When Ni5Cr (P-62m) is calculated with DFT (PBEsol), the incompressibility is 245 GPa.